Calculated properties

Ta₃MoW₂B₆ (C2) was studied in DFT-r2SCAN, where its cell volume per atom equals 10.8 Å3/atom.